* β-Ge3N4, (0001)-oriented surface, film thickness 4.6 Å: GGA-PBE (remark: doubtful: it includes the strain energy of another functional's geometry) surface formation energy 2.0 J/m2